{"compound": "C4HfNbSi2", "space_group": "P3m1", "system": "-2.25% biaxial strain parallel to (0001)", "method": "r2SCAN", "strain normal to the (0001) plane [%]": 1.351}
{"compound": "WSSe", "space_group": "P-3m1", "system": "-0.8% biaxial strain in the (0001) plane", "method": "r²SCAN+D3(BJ)", "strain normal to the (0001) plane [%]": 0.316}
{"compound": "GaInSeTe", "space_group": "P3m1", "system": "-1% biaxial strain parallel to (0001)", "method": "r²SCAN+D3(BJ)", "strain normal to the (0001) plane [%]": 0.571}
{"compound": "Al3As2B2P3", "space_group": "R3m", "system": "-0.75% biaxial strain parallel to (0001)", "method": "HSE06", "strain normal to the (0001) plane [%]": 0.308}
{"compound": "Sc5Al2N7", "space_group": "R-3m", "system": "+1% biaxial strain in the (0001) plane", "method": "r2SCAN", "strain normal to the (0001) plane [%]": -0.372}
{"compound": "Cd2HfSnO6", "space_group": "R3", "system": "+1.5% biaxial strain in the (0001) plane", "method": "r2SCAN", "strain normal to the (0001) plane [%]": -1.635}
{"compound": "Ba2CuFO2", "space_group": "R-3m", "system": "-1% biaxial strain parallel to (0001)", "method": "r2SCAN", "strain normal to the (0001) plane [%]": 1.589}
{"compound": "ZrNb2ReS8 (zirconium niobium rhenium sulfide)", "space_group": "P3m1", "system": "-1.6% biaxial strain parallel to (0001)", "method": "rVV10", "strain normal to the (0001) plane [%]": 0.524}
{"compound": "SnSe (tin selenide)", "space_group": "P3m1", "system": "-2.4% biaxial strain parallel to (0001)", "method": "r²SCAN+rVV10", "strain normal to the (0001) plane [%]": 3.149}
{"compound": "Na2LiRhH6 (sodium lithium rhodium hydride)", "space_group": "P-3m1", "system": "+0.8% biaxial strain parallel to (0001)", "method": "HSE06", "strain normal to the (0001) plane [%]": 0.139}
{"compound": "Hf2TiS6 (hafnium titanium sulfide)", "space_group": "P-3m1", "system": "-2% biaxial strain parallel to (0001)", "method": "HSE06+D3", "strain normal to the (0001) plane [%]": 0.626}
{"compound": "WMo2O8 (tungsten molybdenum oxide)", "space_group": "P-3m1", "system": "+3% biaxial strain parallel to (0001)", "method": "r²SCAN+rVV10", "strain normal to the (0001) plane [%]": -8.732}